Computed values

TiPdNiAl intermetallic (space group F-43m, #216) / PBEsol / C44: 78.05 GPa / VRH Poisson's ratio: 0.381 / polycrystalline longitudinal elastic wave velocity v_l: 5.700 km/s / isotropic aggregate V_S: 2.500 km/s / θ_D^el: 351.8 K
VFe2Rh (space group I4/mmm) / MACE-MPA-0 (machine-learned potential) / C44: 102.9 GPa / VRH Poisson's ratio: 0.336 / polycrystalline longitudinal elastic wave velocity v_l: 5.396 km/s / isotropic aggregate V_S: 2.680 km/s / θ_D^el: 383.6 K
Ag2HgSiS2Se2 (space group C2) / SCAN (remark: doubtful: it includes the strain energy of another functional's geometry) / E_f: -0.34 eV per atom
Sn4S6TeSe (space group Cm, #8) / HSE06+D3(BJ) / V/N: 23.7 Å³ per atom
wolframite-type ScNbO4 (space group P2/c), +2% uniaxial strain along [001] / MACE-MPA-0+D3(BJ) (machine-learned potential) / energy relative to the unstrained structure: 2.947 meV atom⁻¹ / uniaxial normal stress (compression negative): 4.023 GPa
HgCd5STe5 (space group P3m1, #156) / TM (remark: doubtful: it includes the strain energy of another functional's geometry) / E_f: -0.31 eV per atom
SrCaAg2Zn2Si4 (space group C222) / PBEsol / θ_D^el: 392.1 K
TiCr2 (space group Fd-3m), -0.5% uniaxial strain along [111] / AM05 / density of states within about 0.2 eV of the Fermi energy: 0.543 states/eV per atom
SrMg2PtPb intermetallic (space group I4mm, #107) / BEEF-vdW / density of states within about 0.2 eV of the Fermi energy: 0.604 states/eV per atom
ScSb2Se4Br (space group C2/m, #12) / HSE06 / calculated band gap: 1.68 eV
NiAs-type aluminium arsenide / LDA (remark: doubtful: it includes the strain energy of another functional's geometry) / E − E_ZB: 183.9 meV atom⁻¹
RuAg intermetallic (space group P3m1, #156) / PBEsol / V/N: 14.9 Å³ per atom
Ba2HfZrO6 (space group P4/mmm) / AM05 / calculated minimum direct band gap: 3.353 eV
Hg3ZnTeSe3 (space group Cm, #8) / PET-OMat-S (machine-learned potential) (remark: without LO-TO splitting) / highest phonon wavenumber at q = 0 (without LO–TO splitting): 186 cm⁻¹
copper cadmium gallium sulfide (CuCdGaS3) (space group Cm, #8) / HSE06 / effective mass of electrons: 0.17 m₀
PbSi3CGe3 (space group Pmm2, #25), +1.2% equibiaxial strain in (100) / PET-MAD-S 1.6 (machine-learned potential) / energy relative to the unstrained structure: 2.972 meV atom⁻¹ / half-trace of the in-plane stress tensor (compression negative): 1.967 GPa
Nb11Os (space group Immm) / WC / density of states within about 0.4 eV of the Fermi energy: 1.115 states/eV per atom
In3ScO4Cl2Br2 (space group Fmm2, #42) / HSE06+D3(BJ) / bulk modulus K: 41 GPa
BaAg3Ga intermetallic (space group I4mm, #107) / HSE06 / E_f: -0.23 eV per atom
PtRbO6I (space group P312, #149) / SevenNet-0 (machine-learned potential) / bulk modulus K: 46 GPa
BaAgSn (space group C2) / PBEsol / density of states within about 0.4 eV of the Fermi energy: 0.394 states/eV per atom
barium zirconium manganese oxide (Ba2ZrMnO6) (space group Fm-3m, #225) / AM05+U+SOC (remark: not the ground state; doubtful) / directional harmonic mean hole mass ⟨1/m_h*⟩⁻¹: 1.206 m₀
sodium lithium oxide (Na5LiO6) (space group R32, #155) / r2SCAN+D3(BJ)-ATM / directional harmonic mean hole mass ⟨1/m_h*⟩⁻¹: 2.890 m₀ / maximum zone-centre phonon frequency ω_max of the modelled cell: 769.1 cm⁻¹
Cd2Hg2SeS2Te (space group Pm), +2% uniaxial strain along [010], other dimensions held / Hartree-Fock / energy relative to the unstrained structure: 2.938 meV atom⁻¹ / uniaxial normal stress (compression negative): 1.504 GPa